Computed values

formula	symmetry	case	theory	remark	result
monoclinic ZrO2	P21/c	F on O's site next to Ti on Zr's site, charge +1, on the O site with 3 Zr at 2.05 to 2.16 Å	r²SCAN	-	atoms-in-molecules (AIM) charge of one oxygen atom 3.5 Å from the defect's center -1.36 e; atoms-in-molecules (AIM) charge of one zirconium atom 3.8 Å from the defect's center 2.67 e; atoms-in-molecules (AIM) charge of one zirconium atom 4.4 Å from the defect's center 2.66 e; atoms-in-molecules (AIM) charge of one oxygen atom 5.2 Å from the defect's center -1.35 e
amorphous Ga-Zn-O with Ga:Zn = 5:1	-	O atom (neighbours Ga at 1.87 Å (which has 4 O), Ga at 1.91 Å (4 O), Ga at 1.93 Å (4 O); 1.81 Å from the defect) at an O vacancy (charge +2; the missing O was bonded to 2 Ga and 2 Zn; nearest metals Ga at 2.2 Å, Ga at 2.4 Å, Zn at 2.5 Å, Zn at 2.7 Å and Ga at 3.0 Å)	r²SCAN with half a core hole	such values missed their lab check; a learned potential made the glass; includes a lasting rearrangement of the glass	shift in the O K-edge absorption threshold with respect to the same atom without the defect 0.38 eV; O K-edge XAS centroid shift vs. the same atom in the defect-free structure -0.74 eV
N on O's site near the interface of SiO2 on the polar faces of Al0.25Ga0.75N	-	1.1 Å into the amorphous SiO2 from interface 1, the metal face, (0001), of Al0.25Ga0.75N against SiO2, at a site bonded to 1 Al + 1 Si, Fermi level at the VBM of Al0.25Ga0.75N, against N2 molecules and O2 molecules	HISS	one site in one model; not checked against measurements	formation energy (q = +3) 2.52 eV; formation energy (q = +2) 2.57 eV; formation energy (q = +1) 3.65 eV; formation energy (q = 0) 5.57 eV; formation energy (q = -1) 8.76 eV
β-Ga2O3	C2/m	Fe on Ga's site next to N on O's site, charge +1, spin 5/2, on the Ga site with 6 O at a mean 2.00 Å and the O site with 3 Ga at a mean 1.87 Å, about Cs symmetry, nucleus: Ga with 4 O at 1.83 to 1.86 Å, 3.34 Å from the atom with the most spin, mean of 2 alike	HSE	the isotropic part lacks core polarization	gallium-69 contact hyperfine constant 6.18 MHz; dipolar hyperfine coupling T(⁶⁹Ga) (A∥ = A_iso + 2T) 0.80 MHz
thermal ALD of CuAl2 on Al/Cu-terminated θ-CuAl2(101) from [Cu(Me-amd)]2, then Al(CH3)2Cl, then H2	-	doses: 10 Pa for 2 s then 100 Pa for 10 s then 100 Pa for 10 s, with 5 s purges, Me-amd: N,N'-dimethylacetamidinate	a mean-field microkinetic model on RPBE//rev-vdW-DF2 (worse than guessing on published processes)	this model missed its lab check; growth from the precursor alone may be false; the precursor already loosens a ligand as it lands; the model has no sink for the precursor's carbon, so any that stays limits growth; saturation is unsure, as dense layers rebuild the surface; self-limited growth, off the film's composition, with solid C favoured; not yet steady; growth that counts as self-limited may still rise with the dose	net number of Al atoms deposited per unit area per cycle at 300 °C 2.3 atoms/nm²; net number of Cu atoms deposited per unit area per cycle at 300 °C 4.5 atoms/nm²
the reaction Ni(CH2CHCH2)(Cp)* → Ni(Cp)* + CH2CHCH2* on Si-terminated NiSi2(111) precovered with 2.6 N(CH3)2 per nm²	-	1.15 nm² cell	RPBE//rev-vdW-DF2	the reactant is unbound in this method, so this means little	activation energy (E_a) relative to the adsorbed reactant state 0.31 eV
monoclinic ordered In₀.₁₂₅Al₀.₈₇₅N	Cm	In-site Mn, an ordered alloy	HSE	-	Mn–N nearest-neighbour bond length for charge +2 1.79 Å; Mn dopant offset from the lattice site at q = +2 0.03 Å; Mn–N nearest-neighbour bond length for charge +1 1.86 Å; Mn dopant offset from the lattice site at q = +1 0.04 Å; Mn–N nearest-neighbour bond length for charge 0 1.92 Å; Mn dopant offset from the lattice site at q = 0 0.03 Å
reactant complex of the gas-phase protolysis Pt(MeCp)(CH3)Cl2 + HCl → Pt(MeCp)Cl3 + CH4	-	singlet	PBE0-D3(BJ)//ωB97X-D3(BJ)	not checked against measurements	enthalpy relative to the separated reactants at 298 K -37.9 kJ mol⁻¹
interstitial O in amorphous In-Ga oxide (In:Ga = 3:1)	-	-	HSE	a learned potential made the glass; not checked against measurements; it may sooner change its charge at some sites; a lower hop is often missed	standard deviation over sites of the lowest single-hop barrier (charge -2, the spare oxide ion moves on) 0.33 eV
free-standing (101) slab of tetragonal (P42/nmc) ZrO₂ with 6 cation layers	-	indexed on a 3.6 × 3.6 × 5.2 Å cell, 1×2 cell, bare, doped with 1 Si for Zr per 91 Å² cell, dopants in the second cation layer	PBEsol on r²SCAN+rVV10 geometries	the same calculation in r2SCAN+rVV10 missed its lab check	Si segregation energy relative to the slab centre (negative if favourable) -0.231 eV per Si
silicon	-	Te-Ga pair (Te_Si–Ga_Si), charge 0, spin 1/2, about C3v symmetry, nucleus: Si with 4 Si at 2.36 Å, 4.48 Å from the atom with the most spin, mean of 3 alike, the higher in isotropic coupling's size of 2 such	HSE	the cell is far too small for this state; sensitive to the k-mesh	Voronoi atomic spin population ρ 0.003 electrons; net s-electron spin within the atom's projector augmented-wave sphere 0.002 electrons
rhombohedral lanthanum aluminate	-	Al-site Ce	DD-RSH-CAM	-	Ce–O nearest-neighbour bond length for charge +1 2.11 Å; Ce dopant offset from the lattice site at q = +1 0.00 Å; Ce–O nearest-neighbour bond length for charge 0 2.18 Å; Ce dopant offset from the lattice site at q = 0 0.00 Å
Au on Si's site near the interface of pseudomorphic Si0.75Ge0.25 on Si(001)	-	2.0 Å into the Si from interface 1, at a site bonded to 4 Si	TASK	one site in one model; one charge is only metastable	Fermi level position above the Si₀.₇₅Ge₀.₂₅ VBM where the stable charge state changes between +2 and +1 -0.39 eV; Fermi level position above the Si₀.₇₅Ge₀.₂₅ VBM where the stable charge state changes between +1 and 0 -0.05 eV; Fermi level position above the Si₀.₇₅Ge₀.₂₅ VBM where the stable charge state changes between -1 and -2 0.82 eV
amorphous In-Ga-Zn oxide (In:Ga:Zn = 3:1:2)	-	O atom (bonded to 2 In, 1 Ga and 1 Zn; 3.73 Å from the defect) at an O vacancy (charge 0; the missing O was bonded to 3 In and 1 Ga; nearest metals In at 1.9 Å, In at 2.1 Å, In at 2.3 Å, Ga at 2.9 Å and Zn at 3.3 Å)	r²SCAN	such values missed their lab check; a learned potential made the glass; the sign means little, as η is near 1	nuclear quadrupole coupling constant C_Q of ¹⁷O -0.94 MHz; asymmetry parameter η of the electric field gradient tensor 0.95
amorphous indium gallium zinc oxide with an atomic ratio of In:Ga:Zn = 1:2:1	-	O atom (neighbours Ga at 1.85 Å (which has 4 O), Zn at 1.91 Å (4 O), In at 2.18 Å (6 O)), defect-free, quenched sample 8	r²SCAN ΔSCF	not checked against measurements; a learned potential made the glass	O 1s XPS binding energy shift vs. the mean over O atoms in the defect-free film -0.09 eV
clean GaAs(001)-c(4×4)β, strained by +3.0% in its plane	-	neutral Sb atom on As's site, 1.35 nm² cell	rev-vdW-DF2//r²SCAN+rVV10	r2SCAN+rVV10 missed its lab check	ΔE_seg from layer 8 to the top layer (negative values favour segregation) -0.64 eV; segregation energy from the eighth atomic layer to the second atomic layer (a fourfold site next to two anions) (negative if favourable) -0.29 eV; segregation energy from the eighth atomic layer to the second atomic layer (a threefold site next to one anion) (negative if favourable) -0.40 eV; segregation energy to the fourth atomic layer, referenced to the eighth layer (negative if favorable) -0.16 eV; segregation energy from layer 8 to layer 6, negative if favorable 0.03 eV
β-Si₃N₄(0001) with NH₂ and NH coverages of 6.0 and 6.0 nm⁻²	-	etch step (*N)GeF3 + HF(g) → *NH + GeF4(g) (HF breaking the last Ge-N back bond; once the site has reacted with 2 HF; Ge in place of the reacting Si atom; the site also has a dative bond to *NH; the site also has a dative bond to *NH2), 1.50 nm² cell	r²SCAN+rVV10	this method missed its lab check on barriers; a higher saddle may lie on the way; other bonds change too; the reference surface relaxed to a lower form	intrinsic activation barrier (referenced to the adsorbed reactants) 1.64 eV; transition-state energy relative to the separated reactants 0.89 eV
AlSb	F-43m	interstitial Ag	r²SCAN+rVV10	the guest may have taken a host atom's site; this charge state isn't settled	Ag–Al nearest-neighbour bond length for charge -1 2.53 Å
the aqueous cleavage of the Si-N bond of Si(NH2)2(OH)-NH2 (a cluster model of silicon nitride) by HF with H3PO4	-	3 further explicit waters, etchant at 1 mol/L, its parts already together, an alternative to the lowest path found, associative path	r²SCAN-D4/SMD//B3LYP-D4	this method missed its lab check; ωB97M-V's Si-N barriers are far below those from measured etch rates	Gibbs energy of activation at 25 °C taken as the largest increase from the reactants or any preceding minimum 41.9 kJ mol⁻¹
amorphous In-Zn-O with In:Zn = 1:5	-	Zn atom (bonded to 4 O; 3.58 Å from the defect) at an O vacancy (charge +2; the missing O was bonded to 4 Zn; nearest metals Zn at 1.9 Å, Zn at 2.0 Å, Zn at 2.1 Å, Zn at 2.9 Å and Zn at 3.3 Å)	LAK on r²SCAN geometries	such values missed their lab check; a learned potential made the glass	zinc-67 quadrupolar coupling C_Q -19.1 MHz
Co_i in a-C:H with 36 at.% H	-	charge 0, mean over cells' lowest sites	HSE06 on r²SCAN geometries	not checked against measurements; the glass is a bond-switching model; charge or spin leaves the guest in some cells; the glass settled further in some cells	solution energy (atomic Co reference) -1.94 eV
aluminum nitride	-	Mg-Mg pair (Mg_Al–Mg_Al), charge -1, spin 1/2, about Cs symmetry, nucleus: Mg with 4 N at 2.00 to 2.07 Å, part of the defect, 2.07 Å from the atom with the most spin	HSE	the isotropic part lacks core polarization	²⁵Mg principal hyperfine coupling constant of smallest magnitude 2.18 MHz; ²⁵Mg principal hyperfine coupling constant of intermediate magnitude 5.74 MHz; ²⁵Mg HFC principal component A_ii (largest in magnitude) 5.88 MHz
As_2O≡Ga• defect near the interface of Al₂O₃ on cation-ended In₀.₅Ga₀.₅As(001)	-	0.5 Å into the In0.5Ga0.5As from interface 1, the upper cation-terminated (001) face of In0.5Ga0.5As against Al2O3, total charge 0, reaction: Ga-H + HF → Ga-F + H2	r²SCAN+rVV10	one path at one site in one model; not checked against measurements	forward activation energy 0.38 eV; reverse barrier 0.97 eV; reaction energy -0.59 eV
surface reaction SiH₃OCH(CH₂N(CH₃)₂)(CH₃)(ads) → SiH₂OCH(CH₂N(CH₃)₂)(CH₃)(ads) + H(ads) on Ni(111)	-	-	RPBE//rev-vdW-DF2	the path may rise further; it probably has a faster way to split; only an estimate, as no saddle converged	transition-state energy referenced to the vapor-phase reactant 0.80 eV